{"formula": "OH-terminated bixbyite In2O3(111) with a bridging OH density of 3.4 nm⁻²", "case": "surface In atom (bonded to 5 O, and to O of the adsorbate; 1.3 Å below the adsorbate-free surface's top heavy atom; one of 3 alike) beside the adsorbed product of the step OH* + H2O2 → OOH* + H2O, 0.56 nm⁻² coverage", "xc": "HSE06 ΔSCF on r2SCAN+rVV10 geometries", "remark": "its calibration, in a metal, may not carry over; the product may have lower forms", "core-level In 3d5/2 binding energy (from the vacuum level of the adsorbate-free surface, calibrated to one measured line) [eV]": 448.73}